DFT results

A Zn atom (bonded to 4 O; 2.36 Å from the defect) at interstitial H (charge -1; as H on metal; nearest metals Ga at 1.6 Å, Zn at 2.4 Å, Ga at 3.3 Å, Zn at 3.4 Å and Zn at 3.5 Å) in low-density non-crystalline InGaZnO4 (mass density 4.75 g/cm³) was studied in LAK on r2SCAN geometries (remark: such values missed their lab check; a learned potential made the glass; usually not the lowest form at this charge), where its QCC C_Q for Zn-67 equals -28.0 MHz.